LiZnP (space group F-43m)
functional: vdW-DF-C09
lowest ω_opt(Γ) (< 0 if imaginary): 236.1 cm^-1

Ga3PAs2 (space group Cm), uniaxial [010] strain of +1%
functional: GGA-PBE
lowest ω_opt(Γ) (< 0 if imaginary): 65.10 cm^-1

rutile TiO2, uniaxial [110] strain of +4.5%
functional: GGA-PBEsol
lowest ω_opt(Γ) (< 0 if imaginary): -213.0 cm^-1
average electronic part of the relative permittivity: 7.827
mean long-wavelength refractive index: 2.798
observed: unstrained TiO2 (rutile, P42/mnm): electronic permittivity 7.37 (weighted mean over directions), refractive index 2.7 (pigment)

Ga4InAs5 (space group R3m)
functional: PET-OMat-S (machine-learned potential)
lowest ω_opt(Γ) (< 0 if imaginary): 35.12 cm^-1